Simulation summary

Al2B4N5P [R3, #146] by PET-MAD-S 1.6+D3(BJ) (machine-learned potential) (remark: without LO-TO splitting) -> highest zone-center phonon frequency 1313 cm-1
AgBaF6 [C2/m, #12] by SevenNet-0 (machine-learned potential) (remark: doubtful; without LO-TO splitting) -> highest zone-center phonon frequency 429 cm-1
BiCa2Sb [R3m, #160] by DFT-PBEsol (remark: without LO-TO splitting) -> highest zone-center phonon frequency 209 cm-1
Mg2MnNi3 [P63/mmc] by DFT-PBEsol (remark: without LO-TO splitting) -> highest zone-center phonon frequency 340 cm-1
MnIr2Te6 [C2/m, #12] by PET-OMat-S (machine-learned potential) (remark: without LO-TO splitting) -> highest zone-center phonon frequency 256 cm-1
ZnIrTaMg [F-43m, #216] by DFT-PBEsol (remark: without LO-TO splitting) -> highest zone-center phonon frequency 309 cm-1
Hf3Rh2PdGaAl2 [Amm2] by DFT-PBEsol (remark: without LO-TO splitting) -> highest zone-center phonon frequency 328 cm-1
MnSbTe [P3m1] by r2SCAN+rVV10 (remark: without LO-TO splitting) -> highest zone-center phonon frequency 223 cm-1
Al2Co3Mo [P4/mmm, #123] by DFT-PBEsol (remark: without LO-TO splitting) -> highest zone-center phonon frequency 388 cm-1
Pt2MnTa [I4/mmm, #139] by DFT-PBEsol (remark: without LO-TO splitting) -> highest zone-center phonon frequency 225 cm-1
RhMnHf2 [P4/mmm, #123] by DFT-PBEsol (remark: without LO-TO splitting) -> highest zone-center phonon frequency 239 cm-1
Ta2S3 [P2_1/m, #11] by DFT-PBEsol (remark: without LO-TO splitting) -> highest zone-center phonon frequency 414 cm-1
Zn3Cu2Ni [P4/mmm, #123] by PET-OMat-S (machine-learned potential) (remark: without LO-TO splitting) -> highest zone-center phonon frequency 234 cm-1
SrMg2I6 [C2/m] by SevenNet-l3i5+D3(BJ) (machine-learned potential) (remark: without LO-TO splitting) -> highest zone-center phonon frequency 213 cm-1
ordered In0.8Al0.2P [I-4m2, #119] by DFT-PBEsol (remark: without LO-TO splitting) -> highest zone-center phonon frequency 406 cm-1
SrV2O6 [C2/c] by PET-OMat-S (machine-learned potential) (remark: without LO-TO splitting) -> highest zone-center phonon frequency 942 cm-1
Cu2Pd5Ti [I4/mmm, #139] by PET-MAD-S 1.6 (machine-learned potential) (remark: without LO-TO splitting) -> highest zone-center phonon frequency 222 cm-1
ZnZr4Hf [P4/mmm, #123] by DFT-PBEsol (remark: without LO-TO splitting) -> highest zone-center phonon frequency 187 cm-1
Ti3Zr3SiAs2 [P-62m, #189] by DFT-PBEsol (remark: without LO-TO splitting) -> highest zone-center phonon frequency 454 cm-1
In4GaNAs4 [I-4] by PET-OMat-S (machine-learned potential) (remark: without LO-TO splitting) -> highest zone-center phonon frequency 447 cm-1
ZrSc4 [I4/m, #87] by PET-OMAD-S (machine-learned potential) (remark: without LO-TO splitting) -> highest zone-center phonon frequency 203 cm-1
ordered Hg0.5Zn0.5Se0.5Te0.5 [P3m1, #156] by SevenNet-0 (machine-learned potential) (remark: without LO-TO splitting) -> highest zone-center phonon frequency 167 cm-1
Mn3NaO6 [C2/m, #12] by DFT-PBEsol (remark: without LO-TO splitting) -> highest zone-center phonon frequency 640 cm-1
IrBa2O3 [Immm, #71] by SevenNet-0 (machine-learned potential) (remark: without LO-TO splitting) -> highest zone-center phonon frequency 455 cm-1